{"compound": "cubic distrontium silicide", "system": "under biaxial strain of -1.6% in the (001) plane", "method": "r2SCAN meta-GGA", "calculated lowest direct band-gap energy E_dir [eV]": 0.399}
{"compound": "AgGaPH", "space_group": "P3m1", "method": "r2SCAN meta-GGA", "formation energy [eV/atom]": 0.08}